GdHoAg2O4 [No. 164] by r2SCAN -> electron mass (in the ab plane) 0.88 m_e, electron mass (along c) 0.40 m_e
RbAlSe2 [Fddd] by r²SCAN+rVV10 -> electron mass (along a) 0.26 m_e, electron mass (along b) 0.30 m_e, electron mass (along c) 0.32 m_e